{"compound": "zinc tungsten oxide Zn6WO8", "space_group": "Fm-3m, No. 225", "method": "r2SCAN+rVV10", "calculated band gap [eV]": 0.00}
{"compound": "scandium copper gallium oxide ScCu2GaO4", "space_group": "P-3m1, No. 164", "method": "r2SCAN meta-GGA", "shear modulus (Hill average) [GPa]": 54.13, "Young's modulus (Hill average) [GPa]": 145.8, "elastic constant C11 [GPa]": 227.2, "elastic constant C12 [GPa]": 84.93, "elastic constant C13 [GPa]": 107.4}
{"compound": "SnGeSb2Te5", "space_group": "R3m, No. 160", "system": "biaxial ε_∥ = -3.6%, (0001) plane", "method": "r2SCAN+rVV10", "strain normal to the (0001) plane [%]": 3.996}
{"compound": "lithium barium strontium fluoride Li2BaSrF6", "space_group": "P4/mmm, No. 123", "method": "GGA-PBEsol", "volume [Å³ per atom]": 11.8}
{"compound": "tantalum niobium carbide TaNb3C4", "space_group": "Cmmm, No. 65", "system": "constrained to the TaNb3N4 lattice", "method": "GGA-PBE", "density of states within about 0.2 eV of the Fermi level [states/eV per atom]": 0.333}
{"compound": "lithium manganese phosphide LiMn6P4", "space_group": "R-3m, No. 166", "method": "GGA-PBE", "lattice constant a [Å]": 4.988, "lattice constant c [Å]": 18.22}
{"compound": "rutile CrO2", "space_group": "P42/mnm, No. 136", "experiment": "formation enthalpy = -582.8 kJ/mol (298 K)", "method": "GGA-PBEsol", "formation energy [eV per atom]": -2.00}
{"compound": "defect chalcopyrite CdIn2Te4", "system": "constrained to the CdGa2Te4 lattice", "experiment": "unstrained CdIn2Te4 (I-4): smallest direct gap = 1.25 eV (293 K, unpolarized, optical absorption)", "method": "PBE0", "calculated smallest direct gap [eV]": 2.202}